{"formula": "trigonal BaZnO2 (barium zincate)", "sg": "P3_121, trigonal", "xc": "r2SCAN", "r2SCAN work of adhesion to Ag(111) [J m-2]": 0.55, "γ_int with Ag(111) (r2SCAN) [J m-2]": 1.19, "ratio of work of adhesion to work of cohesion for the interface with Ag(111) (DFT-r2SCAN)": 0.30}